| Crystal | System | Theory | Remark | Adsorption energy (negative if bound) [eV] |
|---|---|---|---|---|
| adsorbed HfCl4 on a dried amorphous SiO2 surface having strained, exposed Si atoms and 1.4 free OH groups per nm² | associative (non-dissociative) adsorption at 0.69 nm⁻² | r²SCAN+rVV10 | this method missed its lab check; one small patch, and a learned potential made the glass; the surface is metastable, as it has a lower form; at best metastable, as a reacted form is lower in r2SCAN+rVV10 | -1.23 |